Simulation summary

Calculations on TaSbAs (C2/m) with PBEsol, fully quasi-harmonic yield a PBEsol orientation-averaged coefficient of linear thermal expansion α at 300 K in the full quasiharmonic approximation of 7.8 ppm/°C.
Calculations on Ru2AcSi2 (I4/mmm) with PBEsol, fully quasi-harmonic yield a PBEsol orientation-averaged coefficient of linear thermal expansion α at 300 K in the full quasiharmonic approximation of 7.5 ppm/°C.
Calculations on HfOsP (P-62m) with PBEsol, fully quasi-harmonic yield a PBEsol orientation-averaged coefficient of linear thermal expansion α at 300 K in the full quasiharmonic approximation of 8.6 ppm/°C.
Calculations on KBa2SbO (P4/mmm) with PBEsol, fully quasi-harmonic yield a PBEsol orientation-averaged coefficient of linear thermal expansion α at 300 K in the full quasiharmonic approximation of 24.0 ppm/°C.
With DFT (PBEsol), we obtain for rock-salt zirconium monoboride (Fm-3m) a PBEsol orientation-averaged coefficient of linear thermal expansion α at 300 K in the full quasiharmonic approximation of 5.9 ppm/°C and a magnitude ratio of negative to positive mode contributions to the CTE at 300 K (PBEsol) of 0.0 %.
With DFT (PBEsol), we obtain for SrB2C6 (Fmm2) a PBEsol orientation-averaged coefficient of linear thermal expansion α at 300 K in the full quasiharmonic approximation of 3.4 ppm/°C, a magnitude ratio of negative to positive mode contributions to the CTE at 300 K (PBEsol) of 26 % and a (∂P/∂T)_V (300–1000 K, PBEsol) of 1.32 MPa/K.
Calculations on B2 CdSc with PBEsol, fully quasi-harmonic yield a PBEsol orientation-averaged coefficient of linear thermal expansion α at 300 K in the full quasiharmonic approximation of 13.4 ppm/°C.
With DFT (PBEsol), we obtain for Zn2Ir5GeB2 (P4/mbm) a PBEsol orientation-averaged coefficient of linear thermal expansion α at 300 K in the full quasiharmonic approximation of 9.8 ppm/°C and a magnitude ratio of negative to positive mode contributions to the CTE at 300 K (PBEsol) of 0.0 %.